DFT results

## monoclinic NiRh₄Ir₂Pt₂ (space group C2/m, no. 12)
r2SCAN meta-GGA results
minimum Ni–Rh interatomic distance: 2.64 angstrom
minimum Rh–Ir interatomic distance: 2.65 angstrom
minimum Ir–Pt interatomic distance: 2.68 angstrom

## orthorhombic Sc₆Mg₅Ge (space group Cmmm, no. 65)
r2SCAN meta-GGA results
incompressibility: 56 GPa

## tetragonal HfTiCo₂Ir₂Ga₂ (space group P4̄m2, no. 115)
r2SCAN meta-GGA results
5d orbital population per Ir atom (occupied states): 8.0
centre of gravity of the occupied Ir 5d states with respect to the Fermi energy: -3.41 eV
4s orbital population per Ga atom (occupied states): 1.1
centre of gravity of the occupied Ga 4s states with respect to the Fermi energy: -7.83 eV
4p orbital population per Ga atom (occupied states): 2.6
centre of gravity of the occupied Ga 4p states with respect to the Fermi energy: -3.98 eV

## orthorhombic Hf₃V₂Ga₆ (space group Pmmn, no. 59)
r2SCAN meta-GGA results
resistivity–mean free path product along the worst axis: 52.7 ×10⁻¹⁶ Ω m²

## MnV3(PO4)4 (space group Pm)
HSE06 hybrid DFT results
computed E_gap: 0.93 eV

## tetragonal Mg₆MnFeO₈ (space group P4/mmm, no. 123)
r2SCAN+U shifted to the HSE06 gap results
n(E ⊥ c) at 589 nm: 1.87
n_c(589 nm): 1.88

## ScHfCu (space group P4/nmm)
r2SCAN meta-GGA results
density of states at the Fermi energy including spin-orbit interaction: 0.76 per eV per atom
E_coh with spin-orbit coupling: 4.77 eV per atom

## monoclinic C₆H₆NO₆P (space group P2₁, no. 4)
r2SCAN with spin–orbit coupling results
spin splitting ΔE_VB: 0.00 meV
conduction-band spin splitting: 0.00 meV

## tetragonal TiNi₁₅Sn₄ (space group P4/mmm, no. 123)
r2SCAN meta-GGA results
incompressibility: 192 GPa

## tetragonal SrPtAl (space group P4/nmm, no. 129)
r2SCAN meta-GGA results
imaginary part of the interband dielectric function at 3 eV: 4.3
imaginary part of the interband dielectric function at 5 eV: 4.7

## monoclinic Pd₈AsS₂ (space group C2/m, no. 12)
r2SCAN meta-GGA results
resistivity–mean free path product along the worst axis: 30.7 ×10⁻¹⁶ Ω m²

## monoclinic Cs₂Ce₂USe₆ (space group C2/m, no. 12)
r2SCAN+rVV10 results
DOS effective mass m_d* of the conduction band: 13 m_0
effective density of states at the conduction band edge at room temperature: 1.2e+21 cm^-3
gap to the next-higher conduction band in the same spin channel: 0.11 eV
DOS effective mass m*_DOS (holes): 24 m_0
effective density of states at the valence band edge at room temperature: 3e+21 cm^-3
VB1–VB2 splitting in the spin channel of the VBM: 0.02 eV

## Cs2UO2Br4 (space group P21/c)
r2SCAN+rVV10 results
G-modulus: 6.1 GPa
Young's modulus: 16.1 GPa
Poisson's ratio (μ): 0.32
D_calc: 4.82 g/cc
bulk modulus −V(∂P/∂V): 14.9 GPa
universal anisotropy: 0.64

## cotunnite-type PbBr₂
r2SCAN+rVV10 shifted to the HSE06 gap results
absorption threshold for vertical transitions at α = 1 μm⁻¹: 4.18 eV
computed absorption edge offset above E_g: 0.12 eV
absorption threshold for vertical transitions at α = 10 μm⁻¹: 4.28 eV
α_dir(589 nm): 0.00 per μm
ideal solar cell efficiency η (thickness L = 0.5 μm, direct absorption): 0.0 %

## SrPb2HgF8 (space group Pmmm)
HSE06 hybrid DFT results
computed E_g^dir: 3.98 eV
computed band gap including spin-orbit coupling: 3.88 eV
computed minimum direct band gap with spin-orbit coupling: 3.90 eV

## monoclinic Sr₂Au₂Sn (space group C2/c, no. 15)
r2SCAN meta-GGA results
bare Drude plasma energy: 2.57 eV
minimum principal-axis bare plasma energy ħω_p,min: 1.78 eV
lowest plasmon frequency: 9.73 eV
plasmonic quality factor −ε_1/ε_2 at 633 nm: 0.47
solar absorptance at zero transmittance: 40 %
fraction of daylight transmitted by a 10-nm-thick film: 35 %

## tetragonal Cr₂RuIr₉ (space group P4/mmm, no. 123)
r2SCAN meta-GGA results
electric field gradient V_zz at Cr: -0.08 ×10²¹ V/m²
EFG asymmetry parameter η at the Cr site: 0.00
Cr NQCC (absolute value): 0.295 MHz
highest-frequency Cr NQR line: 0.147 MHz
electric field gradient V_zz at Ru: -0.43 ×10²¹ V/m²
EFG asymmetry parameter η at the Ru site: 0.00

## Ca2Cu3ZnGe4 (space group P-4m2)
r2SCAN meta-GGA results
optical reflectivity R at 450 nm: 40 %
optical reflectivity R at 550 nm: 40 %
optical reflectivity R at 633 nm: 54 %
optical reflectivity R at 650 nm: 55 %

## Pr4SiBr6 (space group Pbam)
r2SCAN+rVV10 results
remark: 4f levels left out
computed E_gap: 0.00 eV

## hexagonal Sc₃IrGa₃Sn₂ (space group P6̄2m, no. 189)
r2SCAN meta-GGA results
average imaginary part of the interband relative permittivity (800–2500 nm): 14

## orthorhombic GaOF (space group Fddd, no. 70)
r2SCAN shifted to the HSE06 gap results
absorption threshold for vertical transitions at α = 1 μm⁻¹: 4.62 eV
computed absorption edge offset above E_g: 0.30 eV
absorption threshold for vertical transitions at α = 10 μm⁻¹: 6.10 eV
α_dir(589 nm): 0.00 per μm
ideal solar cell efficiency η (thickness L = 0.5 μm, direct absorption): 0.0 %

## Mg3SeS2 (space group Immm)
HSE06 hybrid DFT results
computed E_gap: 3.22 eV

## tetragonal MnAu (space group P4/mmm, no. 123)
r2SCAN meta-GGA results
maximum spin moment within an atomic sphere: 4.21 μB
measured: ordered moment = 3.5 μB (distorted CsCl type, for Mn)

## orthorhombic NiIrGe₂ (space group Pmn2₁, no. 31)
r2SCAN meta-GGA results
σ_abs/V for a small spherical nanoparticle in water at λ = 400–700 nm: 12 μm²/μm³
σ_abs/V for a small spherical nanoparticle in water at λ = 700–1350 nm: 3.3 μm²/μm³

## orthorhombic GeVTe₄ (space group Cmc2₁, no. 36)
r2SCAN+rVV10 results
E_form: -0.23 eV per atom

## rhombohedral Sc₄Pt₃Zn (space group R3̄m, no. 166)
r2SCAN meta-GGA results
bare Drude plasma energy: 4.73 eV
minimum principal-axis bare plasma energy ħω_p,min: 4.28 eV
lowest plasmon frequency: 12.41 eV
plasmonic quality factor −ε_1/ε_2 at 633 nm: 0.78
solar absorptance at zero transmittance: 39 %
fraction of daylight transmitted by a 10-nm-thick film: 56 %

## tetragonal Zr₃Se (space group P4₂/n, no. 86)
r2SCAN meta-GGA results
volume per atom: 20.6 A^3/atom

## Fr2Zn3S4 (space group Ibam)
r2SCAN+rVV10 results
E_form: -1.15 eV per atom

## orthorhombic La₄Pt₃Au (space group Pmm2, no. 25)
r2SCAN meta-GGA results
optical reflectivity R at 450 nm: 43 %
optical reflectivity R at 550 nm: 37 %
optical reflectivity R at 633 nm: 43 %
optical reflectivity R at 650 nm: 45 %

## MgIn8 (space group I4/mmm)
r2SCAN meta-GGA results
N_5s(E_F) of In in states/(eV·In atom): 0.12
N_5p(E_F) of In in states/(eV·In atom): 0.24

## monoclinic Li₄Hg₄In₃ (space group P2/m, no. 10)
r2SCAN meta-GGA results
⟨q_Bader⟩(Li): 0.87 e
⟨q_Bader⟩(Hg): -0.77 e
⟨q_Bader⟩(In): -0.13 e

## rhombohedral V₂MoCr (space group R3̄m, no. 166)
r2SCAN meta-GGA results
G-modulus: 83.1 GPa
Young's modulus: 210 GPa
Poisson's ratio (μ): 0.26
D_calc: 7.65 g/cc
bulk modulus −V(∂P/∂V): 144 GPa
universal anisotropy: 0.49